Calculations on KLiO₈I₂ [R-3m] (at a pressure of 7.5 GPa) with DFT-PBE (remark: doubtful) yield a reciprocal of the direction-averaged inverse hole effective mass of 1.746 m₀.

Calculations on SnZnO₂ [P4mm] with rev-vdW-DF2 (remark: doubtful) yield a reciprocal of the direction-averaged inverse hole effective mass of 0.864 m₀.

Calculations on MgCo₂O₃ [P3m1] with AM05+U (remark: doubtful) yield a reciprocal of the direction-averaged inverse hole effective mass of 0.825 m₀.

Calculations on In₂GaAlN₄ [P3m1] (biaxially strained by -1% in the (0001) plane) with DFT (LDA) yield a reciprocal of the direction-averaged inverse hole effective mass of 0.289 m₀.

With DFT (LDA), we obtain for NaLaTi₂O₆ [Pmm2] (at a pressure of 2.5 GPa) (remark: doubtful) a reciprocal of the direction-averaged inverse hole effective mass of 1.193 m₀.

With PBE+D3, we obtain for PbHgSe₂ [R3m] a reciprocal of the direction-averaged inverse hole effective mass of 0.467 m₀, a Hill-averaged shear modulus G_H of 4.18 GPa, a VRH Young's modulus of 11.88 GPa, a C11 of 46.70 GPa and a C12 of 27.70 GPa.

Calculations on Y₂ScInN₄ [Pmmm] (strained +6.75% in shear between [100] and [010]) with TPSS yield a reciprocal of the direction-averaged inverse hole effective mass of 0.325 m₀, a strain-induced change in total energy of 24.04 meV/atom and a σ_shear of 8.409 GPa.

With DFT (LDA), we obtain for PbZnSe₂ [P3m1] a reciprocal of the direction-averaged inverse hole effective mass of 0.428 m₀.

With r²SCAN+rVV10, we obtain for GaBN₂ [Pmm2] (remark: doubtful) a reciprocal of the direction-averaged inverse hole effective mass of 0.670 m₀.

Calculations on Sc₃Ga₂N₅ [R-3m] (at the lattice parameters of Sc₃In₂N₅) with SCAN yield a reciprocal of the direction-averaged inverse hole effective mass of 0.603 m₀.

Calculations on GeSi₃O₈ [C2/m] (biaxially strained by -1% in the (100) plane) with revPBE+D3(BJ) yield a reciprocal of the direction-averaged inverse hole effective mass of 1.282 m₀.

Calculations on Ca₃Sn₂O₇ [Cmcm] with DFT-PBEsol yield a reciprocal of the direction-averaged inverse hole effective mass of 1.654 m₀.

Calculations on a 2D slab of WMoS₄ with GLLB-SC yield a reciprocal of the direction-averaged inverse hole effective mass of 0.480 m₀.

With WC, we obtain for Cd₂Zn₃S₃Se₂ [R3m] (biaxially strained by -0.8% in the (0001) plane) a reciprocal of the direction-averaged inverse hole effective mass of 0.341 m₀.

With DFT (LDA), we obtain for W3MoTe8 [P-6m2] (-3% biaxial strain in the (0001) plane) a reciprocal of the direction-averaged inverse hole effective mass of 0.572 m₀.

With DFT (LDA), we obtain for Zn₂SSe [Cm] (strained +1.8% in shear between [001] and [010]) a reciprocal of the direction-averaged inverse hole effective mass of 0.372 m₀, a strain-induced change in total energy of 0.562 meV/atom and a σ_shear of 0.487 GPa.